quartz (O2Si) (space group P3221), defect pair of Zr replacing Si and H at an interstitial site (Zr_{Si}–H_{i}), defect charge of -1 by r²SCAN -> Bader charge of O (one atom 2.8 Å from the defect's centre) -1.62 e, Bader charge of Si (one atom 3.0 Å from the defect's centre) 3.21 e, Bader charge of O (one atom 3.0 Å from the defect's centre) -1.61 e, Bader charge of O (one atom 3.2 Å from the defect's centre) -1.62 e, Bader charge of Si (one atom 3.5 Å from the defect's centre) 3.23 e, Bader charge of O (one atom 3.6 Å from the defect's centre) -1.62 e